VMoSn3Te10 (Cm)
functional: BLYP
remark: doubtful: it includes the strain energy of another functional's geometry
ΔH_mix relative to V2Sn3Te10 (C2/m) and Mo2Sn3Te10 (C2/m): -2.671 meV atom⁻¹